compound & case & theory & remark & lg θ$_{eq}$ for molecular adsorption at 400 °C, with no reactions considered \\
\hline
a-SiO$_2$ with an OH site density of 4.1 sites/nm² & WCl5 adsorbed on a full inhibitor layer of (dimethylamino)trimethylsilane (bound by SiMe3(NMe2) + H* → SiC3H9* + C2H7N; 2.8 per nm²), less one molecule per cell,, 1.45 nm² periodic slab, gas held at 10 Pa & transition-state theory on rev-vdW-DF2//r2SCAN+rVV10 & not checked against measurements; one patch of a glass that a learned potential made; the slab has a lower form; with estimated vibrations & -8.9 \\